r²SCAN+rVV10 run on epitaxial Ni strained to the in-plane lattice of Rh(100) (remark: this method missed its lab check on wetting) finished: energy per atom to add monolayer 1 from the unstrained bulk metal (negative if it wets) = -0.01 eV, energy per atom to add monolayer 2 from the unstrained bulk metal = 0.12 eV, energy per atom to add monolayer 3 from the unstrained bulk metal = 0.09 eV, change in surface energy from the first monolayer, against the bulk metal = -0.03 J/m², binding energy per atom of the first monolayer against free atoms (positive if bound) = 4.86 eV, energy per atom to bury the first monolayer under the substrate's top layer = 0.08 eV